First-principles data

According to r²SCAN, cubic Hf3NV3 (space group Fd-3m) has a total magnetic moment per atom of 0.01 μ_B/atom.

At the HSE06 level, Ba2AlAmO5 (space group P21) shows a computed energy gap of 2.72 eV.

At the r2SCAN+rVV10 level, BaLaIr (space group P-3m1) shows a Ba 5d PDOS at EF (states/eV/Ba atom) of 0.69, a La 5d PDOS at EF (states/eV/La atom) of 0.51, a La 4f PDOS at EF (states/eV/La atom) of 0.040 and an Ir 5d PDOS at EF (states/eV/Ir atom) of 0.14.

At the r2SCAN+U level, monoclinic CrInNa2O4 (space group P2/m) shows a ΔEf of -2.07 eV per atom.

According to r2SCAN shifted to the HSE06 gap, Li6CuF8 (space group I4/mmm) has a long-wavelength index of refraction of 1.40, a high-frequency dielectric constant of 1.96, a refractive index n (λ = 589 nm) of 1.41, a double refraction at long wavelengths of 0.019, an optical anisotropy Δn (589 nm) of 0.019 and an Abbe number of 84.

At the r²SCAN level, trigonal CaO2Zn (space group P3121) (remark: elastically unstable) shows an elastic constant C11 of 143 GPa, an elastic constant C12 of 141 GPa, an elastic constant C13 of 76.9 GPa, an elastic constant C33 of 149 GPa, an elastic constant C44 of 28.6 GPa and an elastic constant C14 of 14.4 GPa.

At the r²SCAN level, MgZrPtAu (space group F-43m) shows a Fermi-level density of states of 0.52 per eV per atom.

According to r²SCAN, monoclinic Ca2O9Rb2Si3 (space group Pc) has an electronic band gap at the r2SCAN level without SOC of 4.77 eV.